Computed values

## cubic CaTiO3 [Pm-3m, no. 221]
GGA-PBEsol results
lowest optical phonon at the zone centre (negative if imaginary): -136.6 cm⁻¹

## ordered In0.5Al0.5Sb [R3m, no. 160]
GGA-PBEsol results
elastic Debye temperature: 231.1 K

## ordered Ta0.5Nb0.5Co3 [P4/mmm, no. 123], +1.5% uniaxial strain along [001]
GGA-PBEsol results
density of states within about 0.2 eV of the Fermi level: 1.012 states/eV per atom
energy relative to the unstrained cell: 2.292 meV/atom
uniaxial stress, positive in tension: 4.265 GPa

## ordered Mg0.4Cd0.6Te [R3m, no. 160]
r²SCAN results
volume: 34.6 Å³ per atom

## CoN2 [P-3m1, no. 164]
LDA results
density of states within about 0.2 eV of the Fermi level: 0.857 states/eV per atom
mean Fermi velocity: 3.161 10⁵ m/s

## Pt5SSe6Te3 [P3m1], -1% biaxial strain in the (0001) plane
rev-vdW-DF2 results
density of states within about 0.4 eV of the Fermi level: 0.371 states/eV per atom
energy relative to the unstrained cell: 2.189 meV/atom
mean in-plane stress, positive in tension: -1.617 GPa

## TiSi2O6 [C222, no. 21], +1% biaxial strain in the (001) plane
r²SCAN results
theoretical band gap: 4.51 eV

## Ca3VO4 [Pm-3m, no. 221]
GGA-PBEsol results
longitudinal speed of sound in a polycrystal: 7.941 km/s
transverse speed of sound in a polycrystal: 4.739 km/s
elastic Debye temperature: 674.9 K

## PbCd2SSe2 [P-3m1, no. 164], +1.2% biaxial strain in the (0001) plane
PET-MAD-S 1.6 (machine-learned potential) results
energy relative to the unstrained cell: 2.042 meV/atom
mean in-plane stress, positive in tension: 1.138 GPa

## ordered In0.5Ga1.5O3 [Cm, no. 8]
vdW-DF2 results
remark: doubtful
hole mass (harmonic mean over directions): 3.810 m_e

## ZrTiSi4 [F222], +0.8% biaxial strain in the (001) plane
LDA results
density of states within about 0.2 eV of the Fermi level: 0.352 states/eV per atom
mean in-plane stress, positive in tension: 2.567 GPa

## ordered Y3Ga0.5Al0.5N4 [C2/m, no. 12]
GGA-PBEsol results
density: 5.956 g/cm³
mean distance to the nearest neighbour: 2.315 Å
lattice constant a: 21.44 Å
lattice constant b: 3.346 Å
lattice constant c: 5.793 Å
β of the conventional cell: 95.14 °

## wurtzite SiC
GW (G₀W₀@PBE) results
theoretical band gap: 3.17 eV
experiment: band gap = 3.3 eV (2H)

## YIn2GaAs4 [Pmm2, no. 25]
MACE-MPA-0 (machine-learned potential) results
lowest optical phonon at the zone centre (negative if imaginary): -67.05 cm⁻¹

## Al2CoCu [P4/mmm, no. 123], +1.6% uniaxial strain along [110]
GGA-PBEsol results
mean transverse strain: -0.510 %

## Mo2CoNi [Pmmm, no. 47]
GGA-PBEsol results
remark: doubtful
mean Fermi velocity: 3.217 10⁵ m/s